Computed values

orthorhombic Sr3Al2Ge2(010) surface [#71], d_slab = 12.0 Å
functional: r²SCAN+rVV10
computed E_g: 0.00 eV

tetragonal FrK2CrO4(100) surface [#121], d_slab = 6.4 Å
functional: r2SCAN meta-GGA
computed E_g: 0.49 eV